First-principles data

Formula; Space group; System; Functional; Remark; Result
Ga₂Te₃Se₂; C2/m, #12; -; DFT-LDA; -; enthalpy of formation -0.3 eV atom⁻¹
MgWPt2; P4/mmm; neutral Pt vacancy, 32-atom cell, from the pure elements; DFT (PBEsol); -; formation enthalpy 3.0 eV
TiTaCr₄; F4̄3m, #216; manganese incorporated on the titanium sublattice, 1 in 4; r2SCAN meta-GGA; -; "electronic DOS in a window of about ±0.4 eV centered on the Fermi energy 0.659 states/eV per atom; spin polarisation near the Fermi level 14.79 %; total magnetic moment per cell 4.415 Bohr magnetons; highest spin magnetic moment among all atomic sites 3.650 Bohr magnetons"
Ti₂WNi; Cmmm, #65; -; DFT (PBEsol); -; compression modulus 184 GPa
Sc₂TaBC; C2, #5; -; rev-vdW-DF2; doubtful: it includes the strain energy of another functional's geometry; enthalpy of formation -0.5 eV atom⁻¹
lacroixite (NaAlPO₄F); -; germanium incorporated on the phosphorus sublattice, 1 in 4; DFT-LDA; -; "total magnetic moment per cell 1 Bohr magnetons; highest spin magnetic moment among all atomic sites 0.345 Bohr magnetons"
Li2CaZrAs4; P4mm; neutral Zr vacancy, 32-atom cell; DFT (PBEsol); -; electronic DOS in a window of about ±0.4 eV centered on the Fermi energy 0.437 states/eV per atom
Y2AgSe; Cmcm; (001) surface, 6.2 Å film; r2SCAN meta-GGA; -; surface energy per unit area 1.1 J/m2
Sn₅PbSiO₈; P4̄m2, #115; middle pair; HSE06 hybrid DFT; -; minimum Pb–Pb separation 4.993 Å
CoNi2Cu5; Pm; neutral Cu vacancy (next to 10 Cu and 2 Ni), 32-atom cell; HSE06 hybrid DFT; -; "electronic DOS in a window of about ±0.4 eV centered on the Fermi energy 0.254 states/eV per atom; spin polarisation near the Fermi level -15.96 %; total magnetic moment per cell 14.68 Bohr magnetons; highest spin magnetic moment among all atomic sites 2.186 Bohr magnetons"
Nb₄O₅; P4₂/nmc, #137; (001) surface plane, 7.2 Å film; r2SCAN meta-GGA; -; electronic DOS in a window of about ±0.2 eV centered on the Fermi energy 0.243 states/eV per atom
NiNbO4; C2/m; (001) surface, 18.4 Å film; DFT (PBEsol); doubtful; WF 6.1 eV
Hf₂Zr₃MoN₆; P31m, #157; neutral molybdenum-on-hafnium antisite defect, 36-atom cell; WC; -; electronic DOS in a window of about ±0.4 eV centered on the Fermi energy 0.385 states/eV per atom
MnPt₂Se₆; C2/m, #12; 2D slab, 1 layer; DFT-LDA; -; magnetization M 0.3 μ_B/atom
Ca₆Zn₅Sn; Immm, #71; (001) surface plane, 7.7 Å film; OFR2; -; theoretical energy band gap 0.0 eV
Hf2ZrRhAu2Al3; Amm2; (010) surface, 17.4 Å film; HSE06 hybrid DFT; doubtful: it includes the strain energy of another functional's geometry; surface energy per unit area 2.0 J/m2
LiIn₅S₄Se₄; P4̄2m, #111; -; DFT (PBEsol); -; mean atomic volume 26 A^3/atom
MgIn₂Ga; I4̄m2, #119; -; DFT (PBEsol); -; compression modulus 48 GPa
tin(IV) sulfide; R3̄m, #166; 2D slab, 2 layers; rVV10; -; harmonic mean of the directional hole effective masses 1.860 mₑ
B₄PAs₂Sb; Cm, #8; (010) surface plane, 3.4 Å film; r2SCAN meta-GGA; -; ionization potential (IP) 5.5 eV
orthorhombic CaNbO₃; -; (001) surface plane, 5.5 Å film; r2SCAN+D3(BJ); doubtful: it includes the strain energy of another functional's geometry; surface energy per unit area 1.5 J/m2
NbW₅Mo₄; P4/mmm, #123; (110) surface plane, 6.7 Å film; r2SCAN meta-GGA; -; electronic DOS in a window of about ±0.2 eV centered on the Fermi energy 0.907 states/eV per atom
Ga₂AlSb₃; Cm, #8; neutral antimony vacancy defect (next to 2 Al and 2 Ga), 36-atom cell, from the pure elements; MS1; doubtful: it includes the strain energy of another functional's geometry; formation enthalpy 3.2 eV
TaPt2; Pnma; (001) surface, 17.0 Å film; DFT (PBEsol); -; electronic DOS in a window of about ±0.2 eV centered on the Fermi energy 0.515 states/eV per atom
Y₂MoWAs₆; Pm, #6; -; r2SCAN meta-GGA; -; "mean nearest-neighbour (NN) distance of tungsten for a coordination number of 5 2.463 Å; mean nearest-neighbour (NN) distance of molybdenum for a coordination number of 5 2.467 Å"
Ti₆IrCo; I4/mmm, #139; -; PET-OMat-S (machine-learned potential); -; "Voigt–Reuss–Hill shear modulus 57.48 GPa; Young's modulus E in the Hill approximation 151.3 GPa; second-order elastic constant C11 201.4 GPa; second-order elastic constant C12 105.3 GPa; second-order elastic constant C13 109.5 GPa; second-order elastic constant C33 184.3 GPa"
Ag₂InBSe₄; I4̄, #82; -; r2SCAN meta-GGA; -; conduction-band effective mass 0.11 mₑ
La3RhPt2Sn3; P31m; neutral Sn vacancy, 27-atom cell, from the pure elements; DFT (PBEsol); -; formation enthalpy 2.6 eV
HfTiSe₄; P2/m, #10; -; LAK; doubtful: it includes the strain energy of another functional's geometry; mixing energy relative to HfSe₂ and TiSe₂ in the P3̄m1 structure 12.27 meV/atom
ZrNiCu₄; F4̄3m, #216; -; r2SCAN meta-GGA; -; electronic DOS in a window of about ±0.4 eV centered on the Fermi energy 0.477 states/eV per atom
HP3-silicon disulfide; -; nickel incorporated on the silicon sublattice, 1 in 8; BLYP; -; "theoretical width of the largest electronic gap close to E_F 2.284 eV; theoretical E_gap (HOMO-LUMO) 0.427 eV"
Cu₈As; I4/mmm, #139; (110) surface plane, 10.8 Å film; r2SCAN meta-GGA; -; surface energy per unit area 1.8 J/m2